Simulation summary

Q: What does DFT-HSE06 give for a substitutional Sn impurity at the Ga site in GaAl₅Sb₆ (R3, No. 146) (1 in every 4 substituted) (remark: doubtful: it includes the strain energy of another functional's geometry)?
A: The ΔE_sub is 1.30 eV.

Task: estimate the r2SCAN+D3(BJ) result for a substitutional Sb impurity at the S site (site 2 of 4) in HfZr₃S₄Se₄ (P1, No. 1) (1 in every 8 substituted).
Answer: lattice parameter along the a axis 3.731 angstrom, lattice constant b 6.403 angstrom, unit-cell edge length c 12.84 angstrom, ⟨d⟩ from the doped site to its 3 NNs 2.951 angstrom and atomic volume change ΔΩ/Ω_0 1.262 %

Task: estimate the DFT-HSE06 result for a (001) slab of anticotunnite Mg₂Si (12.0 Å slab) (remark: doubtful: it includes the strain energy of another functional's geometry).
Answer: surface energy 0.80 J/m²

Q: What does HSEsol give for the (110) surface of NbPd2 (I4/mmm) (11.8 Å film)?
A: The N(E) within ~0.2 eV of E_F is 0.500 states/eV per atom.

Q: What does DFT-PBEsol give for a (110) slab of MnPd₄ (I4/m, No. 87) (4.3 Å slab) (remark: not the ground state)?
A: The magnetic moment is 0.98 μ_B/atom.

Task: estimate the HSEsol result for a (101) slab of ZnSe (P4₂/mnm, No. 136) (10.4 Å slab).
Answer: IP 6.40 eV
In experiments on ZnSe (F-43m), the ionisation energy is 6.76 eV.

Q: What does DFT-r2SCAN give for a neutral Pt monovacancy (next to 4 Fe, 4 Ni and 4 Pt) in Fe₂CoPt₃Ni₂ (Pmmm, No. 47) (32-site supercell)?
A: The average outward displacement of the defect's nearest neighbors is -0.034 angstrom and the largest displacement of a host atom is 0.072 angstrom.

Task: estimate the rev-vdW-DF2 result for Pt₄Cu₂Al₉ (P3m1, No. 156).
Answer: N(E) within ~0.4 eV of E_F 0.200 states/eV per atom